Calculated properties

## SbTe2 (C2/m), no spin
r2SCAN+rVV10 results
crystal density: 6.31 g cm⁻³
cohesive energy per atom: 2.67 eV atom⁻¹
density of states at the Fermi energy: 0.107 per eV per atom

## Hf2W2MoTc2Zn (P4/mmm, No. 123)
r2SCAN results
crystal density: 13.68 g cm⁻³
cohesive energy per atom: 6.26 eV atom⁻¹
density of states at the Fermi energy: 0.30 per eV per atom